Calculated properties

Task: estimate the HSE result for SiGe4C (space group P3m1) (+2.25% uniaxial strain along [1-100], other dimensions held) (remark: without LO-TO splitting).
Answer: ω_max(Γ) 654 cm-1